Calculated properties

bare Mo(110), surface Mo atom (bonded to H and 10 Mo, and to Si of the adsorbate; 0.1 Å above the adsorbate-free surface's top heavy atom; one of 3 alike) beside reacted SiH3(NiPr2) (split into C6H16NSi (on Mo) and H (on Mo)), coverage 0.89 per nm²
functional: RPBE ΔSCF on r²SCAN+rVV10 geometries
remark: its lab check passed, but had no case like this; other products may be lower
Mo 3d5/2 binding energy (referenced to the Fermi level, calibrated to one measured line): 227.65 eV
XPS chemical shift of Mo 3d5/2 from the substrate component: -0.25 eV